A 2D form of AlCl₆Sc (R3) (layer count 2) was studied in LDA, where its ionization potential equals 8.16 eV.